When YSc (P-3m1) is calculated with DFT-r2SCAN, the calculated band gap is 0.00 eV.
When AgNbTeO6 (P-31c) is calculated with DFT-HSE06, the calculated band gap is 2.02 eV.
We ran DFT-HSE06 on Zr₃TeBr₇ (P3m1, #156) and found that its calculated band gap is 1.16 eV.
When Ag₂GaSbSe₄ (I4̄, #82) is calculated with DFT-HSE06, the calculated band gap is 1.36 eV.
We ran DFT-HSE06 on RbGdSe₄ (P4/nbm, #125) and found that its calculated band gap is 1.32 eV.
We ran DFT-r2SCAN on HfZrCSe (P6̄m2, #187) and found that its calculated band gap is 0.00 eV.
We ran DFT-HSE06 on CsC₂O₂ (C2/m, #12) and found that its calculated band gap is 4.22 eV.
We ran DFT-HSE06 on Y₇PdS₅ (Cmcm, #63) and found that its calculated band gap is 0.00 eV.
We ran DFT-r2SCAN on SrRhIrAs₂ (I4̄m2, #119) and found that its calculated band gap is 0.00 eV.
When MgZrN₂ (I4₁/amd, #141) is calculated with GW (G0W0@r²SCAN), the calculated band gap is 1.66 eV.
We ran DFT-HSE06 on Rb₂Sr₂UO₆ (C2/m, #12) and found that its calculated band gap is 4.23 eV.
We ran DFT-HSE06 on ilmenite-type MnGeO₃ (R3̄, #148) and found that its calculated band gap is 3.56 eV.
When CsNaHgS₂ (Cmme, #67) is calculated with DFT-HSE06, the calculated band gap is 3.47 eV.
We ran DFT-r2SCAN on BaCu₂H₄ (Cc, #9) and found that its calculated band gap is 1.48 eV.
We ran DFT-HSE06 on Tl₄OF₂ (I4̄2m, #121) and found that its calculated band gap is 1.56 eV.
When Ba₅PdI₄ (C2/m, #12) is calculated with DFT-HSE06, the calculated band gap is 0.00 eV.
When Li₂WO₃(TeO₃) (P2₁/c, #14) is calculated with DFT-HSE06, the calculated band gap is 4.92 eV.
We ran DFT-r2SCAN on La₂Ga₂Ge (Cmcm, #63) and found that its calculated band gap is 0.00 eV.
We ran r²SCAN+rVV10 on ordered NaBa₀.₅Ca₀.₅Br₃ (R3, #146) and found that its calculated band gap is 5.13 eV.
When Pu₂O₅ (C2/c, #15) is calculated with r²SCAN+U, the calculated band gap is 1.40 eV.
When LuAl₃C₃ (P6₃/mmc, #194) is calculated with DFT-r2SCAN, the calculated band gap is 0.28 eV.
We ran DFT-HSE06 on CoAsP (Pmn2₁, #31) and found that its calculated band gap is 0.00 eV.
When CsCrUS₄ (P1̄, #2) is calculated with r²SCAN+rVV10, the calculated band gap is 0.39 eV.
We ran DFT-HSE06 on SrY₂Te₄ (Cmcm, #63) and found that its calculated band gap is 1.06 eV.